Formula & Symmetry & System & Functional & Remark & Result \\
\hline
Al at the Σ11 (113)[1-10] symmetric tilt grain boundary in fcc Cu & - & substituting on the most compressed Cu site, one solute atom per 0.85 nm² & r2SCAN & this method missed its lab check & dopant or impurity segregation energy, bulk Cu substitutional site as zero (negative if trapped) 0.01 eV \\
second transition state for Si–O bond cleavage in SiF$_3$-OSiH$_3$ (SiO$_2$ cluster model) by HCl in aqueous solution & - & 3 further explicit waters, etchant at 1 mol/L, its parts already together, associative path; at this point: H transfer & ωB97M-V/SMD//B3LYP-D4 & - & Wiberg bond index of the Si–O bond to the leaving group 0.61; IAO atomic charge at the Si centre 2.04 e; intrinsic atomic orbital (IAO) charge of the departing oxygen -0.99 e \\
O site occupied by C in a stack of amorphous Al$_2$O$_3$ between two W(110) contacts with an extra 6.2 O per nm² & - & interface #1, 1.2 Å from the electrode's outermost atomic layer, first shell of 1 Al and 3 W, 8.8×10¹³/cm² & r2SCAN & one site in one model; unstable Bader basins & Bader electrons gained by the electrode from the defect -0.32; Q$_{Bader}$(C) -1.79 e \\
S–Mo pair (neutral atoms, isolated) & - & lowest state found, referenced to the free atoms & scalar-relativistic LDA & not checked against measurements & E$_{int}$ at R = 0.2 Å 12013.1 eV; E$_{int}$ at R = 0.25 Å 7349.1 eV; E$_{int}$ at R = 0.3 Å 4820.1 eV; E$_{int}$ at R = 0.35 Å 3353.2 eV; E$_{int}$ at R = 0.4 Å 2386.6 eV; E$_{int}$ at R = 0.45 Å 1698.6 eV \\
C & Fd$\bar{3}$m & substitutional aluminum impurity (Al$_{\mathrm{C}}$), -1 charge state, 1 × 10²⁰ defects per cm³, excluding phonon scattering by free carriers & PBEsol (partly with r2SCAN force constants) + T-matrix and Boltzmann transport & the same calculation in r2SCAN missed its lab check on dopants that give free carriers & 200 K lattice thermal conductivity 1640 W/(m·K); 400 K lattice thermal conductivity 590 W/(m·K); 600 K lattice thermal conductivity 460 W/(m·K) \\
Ru on Mo's site in amorphous MoN & - & mean over sites & r2SCAN & not checked against measurements; a learned potential made the glass; only 2 sites gave a value; sites were chosen for an easy hop of the host's atom & binding energy to a neighboring Mo vacancy (positive = attractive) 0.06 eV; activation energy offset from molybdenum self-diffusion by vacancy hopping (migration energy difference minus vacancy binding energy) -0.36 eV \\
clean W(110) & - & reaction Hf(OtBu)4 → C16H35HfO4* + H* (by C-H scission; Hf(OtBu)4 = tetrakis(tert-butoxo)hafnium) at a full inhibitor layer of butanethiol (bound by BuSH → C4H9* + S* + ½ H2; 2.7 per nm²), simulation cell cross-section 1.48 nm² & r2SCAN+rVV10 & not checked against measurements; an unconfirmed saddle; the inhibitors move aside, over an unknown barrier & ΔE‡ relative to the separated reactants 0.83 eV; activation energy from the adsorbed state 1.77 eV; shift of the transition-state energy by the inhibitor, inhibited less uninhibited surface, each at its best site 3.74 eV \\
gaseous ZnMe(hfac)⁺ & - & doublet, cation of: (hexafluoroacetylacetonato)(methyl)zinc & ωB97X-D3(BJ) & - & zero-point energy correction 2.773 eV \\
non-crystalline InGaZnO$_4$ formed by cooling at 270 kelvin per picosecond & - & In atom (bonded to 6 O at 2.12 to 2.32 Å), quenched, defect-free, sample ID 7 & r2SCAN with semicore states & such values missed their lab check, which had only other elements; a learned potential made the glass & ¹¹⁵In C_Q 227 MHz \\
AlMe2Cl adsorbed on hydroxylated monoclinic HfO2(-111), with 2.3 terminal OH and 2.3 bridging OH per nm² & - & coverage 0.76 per nm², intact & rev-vdW-DF2//r2SCAN+rVV10 & not checked against measurements; counts from the monomer, though the vapour can be largely dimers & E$_{ads}$ (negative for stable adsorption) -2.07 eV \\
BHCl2 adsorbed on Mo(111) & - & - & optB88-vdW//rev-vdW-DF2 & the same calculation in rev-vdW-DF2 missed its lab check on binding energies & harmonic Gibbs free energy of adsorption at 10 Pa and 200 °C -1.25 eV; harmonic Gibbs free energy of adsorption at 10 Pa and 300 °C -1.00 eV; harmonic Gibbs free energy of adsorption at 10 Pa and 400 °C -0.75 eV \\
the gas-phase dissociation InMe(NMe2) → InMe + NMe2 & - & - & CCSD(T)//ωB97X-D3(BJ) & not checked against measurements & energy required to break the bond at T = 0 K 1.08 eV \\
interstitial H near the interface of HfO$_2$/SiO$_2$ on Si(110) & - & 2.7 Å into the amorphous SiO2 from interface 3, the second interface of SiO2 with HfO2, bonded to 1 O at charge +1, bonded to 1 Hf at charge -1 & HSE06 & one site in one model; one charge is only metastable; its depth differs with its charge; this method missed its lab check; includes rebonding & mass-weighted distortion ΔQ (0/-1) 6.9 amu^½ Å \\
NiAl & Pm$\bar{3}$m & under uniaxial strain perpendicular to (100), in-plane lattice parameters fixed & r2SCAN & run without spin, though a magnetic state lies lower at the highest stress; past the first instability in r2SCAN & tensile stress (true) at 39% extension 32.5 GPa; tensile stress (true) at 42% extension 33.3 GPa; tensile stress (true) at 45% extension 34.1 GPa; tensile stress (true) at 48% extension 34.7 GPa; tensile stress (true) at 51% extension 35.2 GPa; tensile stress (true) at 54% extension 35.5 GPa \\
(111)-oriented TiN with O on every N site of the next growth layer and H attached to one of every three such O atoms & - & Al atom (bonded to 3 C, and to O of the surface) of intact adsorbed AlEt3, 1.08 nm⁻² coverage & RPBE ΔSCF on r2SCAN+rVV10 geometries & its lab check passed, but had no case like this; an idealized termination; its calibration, in a metal, may not carry over & Al 2p3/2 core-level binding energy (CLBE, Fermi-level reference, aligned to one measured peak) 72.62 eV \\
reaction TiCl₄* + AlCl₂* → AlCl₃* + TiCl₃* on the Al-terminated Al₃Ti(110) surface & - & - & harmonic transition-state theory on optB88-vdW//rev-vdW-DF2 & the same calculation in rev-vdW-DF2 missed its lab check on barriers & log10 of the forward rate constant in site⁻¹ s⁻¹ at 200 °C and unit coverages 8.6; log10 of the forward rate constant in site⁻¹ s⁻¹ at 300 °C and unit coverages 9.3; log10 of the forward rate constant in site⁻¹ s⁻¹ at 400 °C and unit coverages 9.7; log10 of the reverse rate coefficient in s⁻¹ per surface site at 300 °C, for unit coverages of the reacting species 10.4 \\